Q: What does HSE06 give for interstitial H near the interface of SiO2 on Si(001) under 1.5% biaxial tension (1.2 Å into the amorphous SiO2 from interface 1, bonded to 1 Si at charge +1, bonded to 1 H at charge -1) (remark: one site in one model; one charge is only metastable; includes a wider rearrangement of the stack; its rebonding leaves an atom further out short of a bond; the defect moves or rebonds away from this site; not converged with the cell's size; its depth differs with its charge; this method missed its lab check)?
A: The thermodynamic charge-state transition energy (+1/-1) from the top of the silicon valence band is 1.00 eV, the thermodynamic transition level (+1/-1), energy below the conduction band minimum of Si is -0.12 eV, the thermodynamic transition level ε(+1/-1) relative to the valence band maximum of amorphous SiO₂ is 4.59 eV and the trap depth below the conduction band of amorphous SiO₂, +1/-1 transition is 2.88 eV.

Q: What does r2SCAN give for interstitial H near the interfaces of the HfO₂/SiO₂ stack on Si(110) (1.8 Å into the amorphous SiO2 from interface 1, the upper (110) face of Si against SiO2, bonded to 1 O at charge +1, bonded to 1 Hf + 1 Si at charge -1) (remark: one site in one model; one charge is only metastable; the H stays a proton, with its electrons on the stack's own atoms; its depth differs with its charge; the same calculation in HSE06 missed its lab check)?
A: The thermodynamic charge-state transition energy (0/-1) from the top of the silicon valence band is -0.19 eV.